DFT results

compound  symmetry  system  theory  result
Sr2TiRuO6  I4/m  +2.4% biaxial strain in the (001) plane, other dimensions held  rev-vdW-DF2  theoretical band gap 0.00 eV
hexagonal Ca2AsBr  P-6m2, No. 187  -  optB88-vdW  bulk modulus 33 GPa